Simulation summary

Within scalar-relativistic ωB97M-V, an isolated neutral La–Re atom pair (unrestricted formalism, lowest electronic state obtained) (remark: unlike r2SCAN's) is found to have a net number of unpaired spins (0.7 Å apart) of 6, a net number of unpaired spins (0.8 Å apart) of 2 and a net number of unpaired spins (1.8 Å apart) of 0.00.